First-principles data

Compound  Space group  Functional  Volume per atom [Å3/atom]
WRu3  Imm2  PBEsol  13.9
CaFeNiSi2  I-4m2  PBEsol  14.7